DFT results

crystal & symmetry & system & method & remark & result \\
\hline
monoclinic Ag3 Li1 O4 & P2/m, no. 10 & - & r2SCAN & - & formation energy -0.47 eV/atom \\
monoclinic Ba3 Cu2 O10 Pt1 Y2 & C2/m, no. 12 & temperature: 300, grain: 50 & Boltzmann equation in r2SCAN+U & - & mean width of the phonons, as a share of their frequency, at 300 K by the Boltzmann equation in r2SCAN+U 2.10 %; share of the lattice thermal conductivity that is tunnelling between modes at 300 K by the Boltzmann equation in r2SCAN+U 10.35 % \\
monoclinic Mg2 S3 Zn1 & Cc, no. 9 & - & Boltzmann equation in r2SCAN+rVV10 & - & ratio of the best direction's lattice thermal conductivity to the worst's at 300 K by the Boltzmann equation in r2SCAN 1.20; lattice thermal conductivity in its worst direction at 300 K by the Boltzmann equation in r2SCAN 11.56 W/(m K); mean width of the phonons, as a share of their frequency, at 300 K by the Boltzmann equation in r2SCAN 0.91 %; mean lattice thermal conductivity in r2SCAN with dispersion forces at 300 K 12.75 W/(m K) \\
LiNiAsO4 & Imma & (001) surface & r2SCAN+U & may be polar & surface energy 1.42 J/m2 \\
monoclinic Ag2 As1 S2 & Pc, no. 7 & - & HSE06 & - & calculated band gap 1.32 eV \\
monoclinic Al1 Ga1 Sn1 Te1 & Cc, no. 9 & - & r2SCAN+rVV10 & - & formation energy -0.15 eV/atom \\
MgPd2Sn2 & P-3m1 & (0001) surface & r2SCAN & - & surface energy 0.85 J/m2 \\
monoclinic Al2 O5 V1 & C2/c, no. 15 & - & r2SCAN+U & - & bulk modulus 233 GPa \\
monoclinic Cr1 Te6 Ti3 & C2/m, no. 12 & wavelength: 633, thickness: 10 & r2SCAN & - & mean absorption of a small sphere in water from 400 to 700 nm 14.3 μm² per μm³; mean absorption of a small sphere in water from 700 to 1350 nm 7.3 μm² per μm³; mean ε2 of the transitions between bands from 800 to 2500 nm 19.2 \\
trigonal Bi3 S1 Te2 & P-3m1, no. 164 & - & r2SCAN+rVV10, from the Fermi surface & - & mean plasma frequency 0.32 eV \\
hexagonal Be3 Ta2 Zn1 & P63/mmc, no. 194 & - & r2SCAN+rVV10 & - & calculated band gap 0.00 eV \\
orthorhombic Ag2 Hg1 S1 Se3 Si1 & Pmn21, no. 31 & - & DD-r2SCANH with spin-orbit coupling & - & excess of the least direct gap over the band gap by DD-r2SCANH 0.02 eV \\